Simulation summary

formula & symmetry & case & method & remark & result \\
\hline
Au$_{4}$InSn$_{2}$ & Pbam & - & MS1 & doubtful & DOS near E$_{F}$ (about ±0.4 eV) 0.301 states/eV per atom \\
CdZn3Se3Te & P3m1 & - & DFT-HSE06 & - & ΔE$_{f}$ -0.73 eV atom⁻¹ \\
LiSrBi & P4/nmm & (100) surface, 12.0 Å film & PBEsol+D3 & - & electron affinity 3.20 eV \\
MnFeAl & I4mm & - & PET-OMat-S (machine-learned potential) & - & ΔE$_{f}$ -0.22 eV atom⁻¹ \\